DFT results

With r²SCAN+rVV10 shifted to the HSE06 gap, we obtain for LiFrPo [No. 129] a refractive index at 589 nm (across c) of 2.68 and a refractive index at 589 nm (along c) of 2.60. Calculations on Y2CuPdO6 [P21/c] with HSE yield a calculated least direct gap of 2.23 eV. Calculations on BaInAs [Pnma] with r²SCAN+rVV10 yield an elastic constant (C44) of 23.4 GPa, an elastic constant (C55) of 25.1 GPa and an elastic constant (C66) of 30.3 GPa. Calculations on Ra2AmSnO6 (radium americium tin oxide) [No. 225] with r²SCAN yield an electron density of states mass of 2.3 m_e, an effective density of conduction states at 300 K of 8.6e+19 per cm³, a distance to the next conduction band of its spin of 0.31 eV, a distance to the conduction bottom of the other spin of 1.97 eV, a hole mass of 2.0 m_e and a hole density of states mass of 1.6 m_e. Calculations on intermetallic BaIn2Ga4 [No. 71] with r²SCAN yield an elastic constant (C44) of 26.2 GPa, an elastic constant (C55) of 38.1 GPa and an elastic constant (C66) of 30.3 GPa. Calculations on Ca4CoO6 [R-3c] with r²SCAN+U yield a largest spin moment within a sphere of 1.06 μB, a mean spin splitting in the top 1 eV of filled states of 0.021 eV, a mean spin splitting in the bottom 1 eV of empty states of 0.022 eV and a best other order less best altermagnet of 0.3 meV per magnetic atom. Calculations on intermetallic HfNi2Pt [No. 63] with r²SCAN yield a resistivity times mean free path along worst axis of 67.1 ×10⁻¹⁶ Ω m². Calculations on Os2GdCeP2O2 [No. 99] with r²SCAN yield a volume of 16.2 Å³ per atom.